Relaxed structures from a DFT study of the reaction Ru(acac)3* + O* → Ru(CH3C(O)CHC(CH2)O)(acac)2* + OH* on Ru(10-15) precovered with 5.9 O per nm²

They can include metastable forms and reference structures, such as a clean host or a free molecule. Learned potentials proposed many of the starting structures, and made any amorphous part.

A slab (O10Ru100), relaxed in rev-vdW-DF2 with the first 50 atoms held:
110
Lattice="14.2115 0 0 -6.4626 11.9131 0 0 0 27.5" pbc="T T F"
Ru 7.378 0.919 6
Ru 6.086 3.301 6
Ru 4.793 5.684 6
Ru 3.501 8.067 6
Ru 2.208 10.449 6
Ru 0.273 0.148 6.134
Ru -1.02 2.53 6.134
Ru -2.312 4.913 6.134
Ru -3.605 7.296 6.134
Ru -4.897 9.678 6.134
Ru 4.793 1.058 6.803
Ru 3.501 3.441 6.803
Ru 2.208 5.824 6.803
Ru 0.916 8.206 6.803
Ru -0.377 10.589 6.803
Ru 11.899 0.287 6.937
Ru 10.607 2.67 6.937
Ru 9.314 5.053 6.937
Ru 8.022 7.435 6.937
Ru 6.729 9.818 6.937
Ru 2.208 1.198 7.607
Ru 0.916 3.581 7.607
Ru -0.377 5.963 7.607
Ru -1.669 8.346 7.607
Ru -2.962 10.729 7.607
Ru 9.314 0.427 7.741
Ru 8.022 2.81 7.741
Ru 6.729 5.192 7.741
Ru 5.437 7.575 7.741
Ru 4.144 9.957 7.741
Ru -0.377 1.338 8.41
Ru -1.669 3.72 8.41
Ru -2.962 6.103 8.41
Ru -4.254 8.485 8.41
Ru -5.547 10.868 8.41
Ru 6.729 0.567 8.544
Ru 5.437 2.949 8.544
Ru 4.144 5.332 8.544
Ru 2.852 7.714 8.544
Ru 1.559 10.097 8.544
Ru 11.25 1.477 9.214
Ru 9.957 3.86 9.214
Ru 8.665 6.242 9.214
Ru 7.372 8.625 9.214
Ru 6.08 11.008 9.214
Ru 4.144 0.706 9.348
Ru 2.852 3.089 9.348
Ru 1.559 5.471 9.348
Ru 0.267 7.854 9.348
Ru -1.026 10.237 9.348
Ru 8.658 1.614 9.977
Ru 7.39 3.997 10.011
Ru 6.094 6.389 10.017
Ru 4.802 8.772 10.016
Ru 3.503 11.161 10.005
Ru 1.552 0.845 10.106
Ru -2.327 7.984 10.104
Ru -3.602 10.379 10.142
Ru 0.285 3.225 10.17
Ru -1.021 5.622 10.17
Ru 6.053 1.746 10.84
Ru 4.775 4.135 10.799
Ru 3.485 6.514 10.813
Ru 2.189 8.911 10.796
Ru 0.901 11.264 10.814
Ru 13.158 0.985 10.931
Ru 11.904 3.373 10.912
Ru 10.58 5.727 10.931
Ru 9.289 8.132 10.92
Ru 8 10.501 10.921
Ru 2.181 4.305 11.632
Ru 0.904 6.635 11.615
Ru -1.666 11.435 11.579
Ru 3.535 1.907 11.651
Ru 7.977 5.873 11.749
Ru 6.692 8.257 11.734
Ru -0.358 9.064 11.662
Ru 5.401 10.637 11.746
Ru 10.644 1.101 11.769
Ru 9.311 3.557 11.765
Ru 0.893 2.013 12.444
Ru -0.308 4.46 12.394
Ru -1.703 6.806 12.446
Ru -3.081 9.227 12.401
Ru -4.29 11.443 12.394
Ru 7.969 1.234 12.505
Ru 6.681 3.683 12.462
Ru 5.435 6.026 12.462
Ru 4.135 8.413 12.453
Ru 2.836 10.733 12.479
Ru 12.579 2.21 13.146
Ru 11.295 4.576 13.142
Ru 9.841 6.957 13.131
Ru 8.686 9.338 13.074
Ru 7.32 11.612 13.131
O 9.594 2.123 13.176
O 2.542 1.252 13.266
O -1.433 8.605 13.301
Ru 1.642 8.632 13.311
Ru 0.408 10.945 13.319
Ru 5.544 1.487 13.39
Ru 4.239 3.877 13.368
Ru 2.943 6.172 13.365
O -0.095 1.343 14.113
O -1.244 3.957 14.075
O -2.808 6.34 14.108
O 6.112 0.056 14.633
O 2.091 7.457 14.628
O 4.861 2.632 14.713
O 3.557 5.036 14.744
